First-principles data

With DFT (r2SCAN), we obtain for amorphous Si82Al18 oxynitride with 66% N (remark: a learned potential made the glass) an εs of 7.96.
Calculations on amorphous Zn0.74Ge0.26Ox with r2SCAN with HSE06's shift (remark: a learned potential made the glass) yield a n at 633 nm of 1.930.